First-principles data

clean Mo(110), surface Mo atom (bonded to 10 Mo, and to Cl of the adsorbate; level with the adsorbate-free surface's top heavy atom; one of 4 alike) beside reacted AlMeCl2 (split into CH3Al (on Mo) and 2 × Cl (on Mo)), coverage 0.89 × 10¹⁴ cm⁻² | r2SCAN ΔSCF on r2SCAN+rVV10 geometries (remark: its lab check passed, but had no case like this; other products may be lower) | E_B(Mo 3d5/2) (E_F = 0, calibrated to one experimental line) 227.74 eV | E_B(Mo 3d5/2) − E_B(substrate Mo 3d5/2) -0.15 eV | initial-state contribution to the substrate-referenced molybdenum 3d5/2 binding-energy shift 0.00 eV | core-hole screening contribution to the Mo 3d5/2 BE shift relative to the substrate signal -0.15 eV